formula & symmetry & case & theory & remark & result \\
\hline
cubic AlNi & Pm-3m & substitutional Mn impurity at the Ni site (Mn$_{\mathrm{Ni}}$), rich limits set by the pure elements or spontaneous vacancies, ignoring other compounds & DFT-r2SCAN & not checked against measurements & Mn impurity formation energy in the Ni-rich limit, referenced to bulk Mn 1.20 eV; Mn impurity formation energy in the Al-rich limit, referenced to bulk Mn 0.14 eV \\
cubic diamond (C) & - & complex of O on a lattice site and a native C interstitial (O$_{\mathrm{C}}$–C$_{\mathrm{i}}$), in its lowest form at each charge & DFT-HSE06 & - & lowest principal elastic dipole moment at charge 0 (positive sign: defect expands the lattice) 7.1 eV; intermediate eigenvalue of the elastic dipole tensor in charge state 0 (positive for lattice expansion) 10.3 eV; P$_1$ in the 0 charge state (elastic dipole principal values ordered P$_1$ ≥ P$_2$ ≥ P$_3$, positive for dilatation of the crystal) 67.3 eV \\
the gas-phase dissociation IrMe3 → IrMe2 + CH3 & - & - & r2SCAN-D4//ωB97X-D3(BJ) & not checked against measurements & bond cleavage energy at 0 K 2.64 eV \\
the gas-phase ligand exchange MoOF4 + Si2H6 → MoH(O)F3 + SiH3SiH2F & - & - & transition-state theory with Eckart tunneling on ωB97M-V//ωB97X-D3(BJ) (ωB97X-V for some structures) & not checked against measurements & log₁₀ of the rate coefficient in cm³ molecule⁻¹ s⁻¹ at 100 °C in the high-pressure limit -25.2; log₁₀ of the rate coefficient in cm³ molecule⁻¹ s⁻¹ at 200 °C in the high-pressure limit -22.8; log₁₀ of the rate coefficient in cm³ molecule⁻¹ s⁻¹ at 300 °C in the high-pressure limit -21.2; log₁₀ of the rate coefficient in cm³ molecule⁻¹ s⁻¹ at 400 °C in the high-pressure limit -20.1 \\
surface-bound Al(CH$_3$) on the mixed Al/Rh-terminated (110) plane of RhAl & - & 1.01 nm² cell & optB88-vdW//rev-vdW-DF2 & not checked against measurements; at best metastable in rev-vdW-DF2; a forced packing, past saturation & average formation energy per adsorbate with respect to solid Al, CH$_4$ gas and H$_2$ gas, 10.9 adsorbates/nm² 0.01 eV; average formation energy per adsorbate with respect to solid Al, CH$_4$ gas and H$_2$ gas, 11.9 adsorbates/nm² 0.37 eV \\
Si$_3$N$_4$ on (001)-oriented Si & - & Si atom (bonded to 1 H at 1.48 Å and 3 Si at 2.31 to 2.34 Å; bonded to the added H; 5.4 Å into the Si from the interface) at a Si vacancy with added 2 H (charge -1; spin moment 1 μB; 4.3 Å into the Si from the interface) in a stack & r2SCAN ΔSCF on HSE06 geometries & atoms' shifts narrowly missed their lab check; one small model of the interface; the mean of any spin-split line; the frozen core made Si's shifts 12% too large in test molecules & Si 2p chemical shift relative to the same atom in the absence of the defect -0.40 eV \\
Ta(NtBu)(NMe2)3 adsorbed on hydroxylated α-Al2O3(0001), with 15.3 bridging OH per nm² & - & coverage 0.73 per nm², intact & ωB97M-V//r2SCAN+rVV10 & not checked against measurements & adsorption energy E$_{ads}$ (negative = exothermic) -1.23 eV \\
gas-phase reaction Mn(EtCp)2 + H2O → Mn(EtCp)(OH) + EtCpH & - & - & transition-state theory on ωB97M(2)//PBE0-D3(BJ) & not checked against measurements; a ground state's spin is unsure; the products need a change of spin; the barrier from the reactants' complex may be much higher & log10 of the pseudo-first-order rate constant in s⁻¹ at 100 Pa of co-reactant and 200 °C -17.6; log10 of the pseudo-first-order rate constant in s⁻¹ at 100 Pa of co-reactant and 300 °C -14.1; log10 of the pseudo-first-order rate constant in s⁻¹ at 100 Pa of co-reactant and 400 °C -11.6 \\